Calculations on Hf4CP4 (I4/mmm) with DFT-PBEsol yield a volume of 23 Å³ per atom.
With DFT-PBEsol, we obtain for RhCoFe2 (Fm-3m, no. 225) a resistivity times mean free path, ρλ (mean over directions) of 8.322 10⁻¹⁶ Ω m², an energy of mixing from FeRh and FeCo in the Pm-3m structure of 29.03 meV/atom, a Poisson's ratio (Hill average) of 0.341, a longitudinal speed of sound in a polycrystal of 5.878 km/s, a transverse speed of sound in a polycrystal of 2.889 km/s and an elastic Debye temperature of 421.2 K.
With PBE+D3(BJ), we obtain for AuCuSn2 (P3m1) (remark: doubtful: it includes the strain energy of another functional's geometry) an energy of formation of -0.1 eV per atom.
With PBE0@PBE, we obtain for lutetium(III) selenide (010) (Immm, no. 71) (d_slab = 11.0 Å) an ionization potential of 6.5 eV.
As measured, PbMoO4 (I41/a) has a formation enthalpy of -1051.9 kJ/mol (wulfenite, 298.15 K). With DFT-PBEsol, we obtain for wulfenite (PbMoO4) (I41/a) an energy of formation of -1.9 eV per atom.
Calculations on GeCSi3 (Cm) with DFT-PBE (remark: doubtful: the cell and its end members may not have kept one structure) yield an energy of mixing from Ge2Si3 and C2Si3 in the Cm structure of -24.43 meV/atom.
Calculations on orthorhombic palladium monosilicide with AM05 yield a density of states within about 0.4 eV of the Fermi level of 0.259 states/eV per atom.
With DFT-PBE, we obtain for potassium aurate (P2_1/c, no. 14) a transverse speed of sound in a polycrystal of 1.974 km/s and an elastic Debye temperature of 258.5 K.
With DFT-PBE, we obtain for Cl_Se (site 3 of 3) in a sheet of PdTa2Se6 (doped with 16.7% chlorine) (remark: doubtful) a work function of 4.8 eV.
Calculations on zinc blende aluminum arsenide (110) (d_slab = 8.1 Å) with PBEsol+D3(BJ) (remark: doubtful: it includes the strain energy of another functional's geometry) yield a surface energy of 1.1 J/m².
Calculations on TiTlPSe5 (C2/m, no. 12) with DFT-PBE yield a lattice constant a of 19.16 Å, a lattice constant b of 7.390 Å, a lattice constant c of 6.961 Å, a density of 4.661 g/cm³, a mean distance to the nearest neighbour of 2.409 Å and a β of the conventional cell of 101.3 °.
With DFT-PBE, we obtain for Al2NP (11-20) (R3m, no. 160) (d_slab = 3.4 Å) a surface energy of 0.4 J/m².
With DFT-PBE, we obtain for a neutral Mo vacancy in WMoSi4 (P4/mmm) (24-atom cell, from the pure elements) a defect formation energy of 3.9 eV.
Calculations on GaIn2Sb2As (010) (Cm, no. 8) (d_slab = 6.7 Å) with MACE-MPA-0 (machine-learned potential) yield a surface energy of 0.4 J/m².
With vdW-DF-cx, we obtain for Si_Sb^0 (next to 1 Si and 3 Zn) in ZnSiSb2 (R3m, no. 160) (28-atom simulation cell) a density of states within about 0.4 eV of the Fermi level of 0.245 states/eV per atom.
With PBE+D3(BJ), we obtain for a 2D slab of MoWTe4 (Cm, no. 8) (4 monolayers) (remark: doubtful) an ionization potential of 4.7 eV.
Calculations on v_Cu^0 (4-fold site) in AlIn2Cu3O6 (C2/m, no. 12) (36-atom simulation cell) with DFT-PBE yield a net spin moment of the cell of 1 μB and a largest spin moment on one atom of 0.155 μB.
When bulk Cu (Fm-3m) is measured, the band gap is 0 eV (a metal, no gap). Calculations on fcc copper (110) (d_slab = 7.6 Å) with DFT-PBE yield a calculated band gap of 0.0 eV.
Calculations on the (100) surface of CoCu2 (I4/mmm) (4.9 Å film) with DFT-PBE yield a density of states within about 0.2 eV of the Fermi level of 0.768 states/eV per atom, a spin polarisation near the Fermi level of -53.86 % and a largest spin moment on one atom of 1.828 μB.
With r2SCAN+SOC, we obtain for the (10-10) surface of TiTaN2 (P-3m1) (10.2 Å film) a density of states within about 0.2 eV of the Fermi level of 0.465 states/eV per atom.
Calculations on H_i^0 in GeSi5N8 (R-3m, no. 166) (28-atom supercell, elemental reference states) with DFT-r2SCAN (remark: doubtful: it includes the strain energy of another functional's geometry) yield a defect formation energy of 3.6 eV.
Calculations on v_N^0 (next to 3 Mo and 3 W) in Mo3WN4 (P-6m2, no. 187) (32-atom simulation cell) with DFT (LDA) yield a density of states within about 0.4 eV of the Fermi level of 0.413 states/eV per atom.
Calculations on AlGa2PAs2 (I-4m2, no. 119) with HSE06@PBE yield a calculated widest gap near the Fermi level of 2.095 eV and a calculated gap between filled and empty levels of 2.095 eV.
With DFT-PBE, we obtain for v_Sb^0 (site 5 of 5) in Al3In2Sb5 (P1, no. 1) (30-atom supercell, elemental reference states) (remark: doubtful) a defect formation energy of 2.9 eV.
With PBE0@PBE, we obtain for ZnBe3O4 (010) (Amm2, no. 38) (d_slab = 6.8 Å) a calculated smallest direct gap of 2.853 eV.
With rSCAN, we obtain for AlGaN2 (11-20) (R3m, no. 160) (d_slab = 4.7 Å) (remark: doubtful: it includes the strain energy of another functional's geometry) a surface energy of 2.3 J/m².
With vdW-DF2, we obtain for GeSiO4 (110) (C222_1, no. 20) (d_slab = 5.1 Å) (remark: doubtful: it includes the strain energy of another functional's geometry) a surface energy of 0.7 J/m².
With DFT-PBEsol, we obtain for Ga_Cu^0 in GaZn2CuS4 (I-42m, no. 121) (32-atom supercell, elemental reference states) a defect formation energy of 1.8 eV.
Calculations on IrNi (P4/mmm, no. 123) with DFT-r2SCAN (remark: doubtful: the cell and its end members may not have kept one structure) yield an energy of mixing from Ir and Ni in the Fm-3m structure of 57.23 meV/atom.
Calculations on alpha-quartz germanium dioxide (0001) (d_slab = 9.6 Å) with PBE+D3(BJ) yield a surface energy of 0.9 J/m².
With SevenNet-l3i5 (machine-learned potential), we obtain for v_S^0 in Sc2LaS4I (P4/mmm, no. 123) (32-atom supercell, elemental reference states) a defect formation energy of 2.2 eV.
Calculations on barium diselenide (010) (C2/c, no. 15) (d_slab = 7.2 Å) with DFT (LDA) yield an ionization potential of 3.9 eV.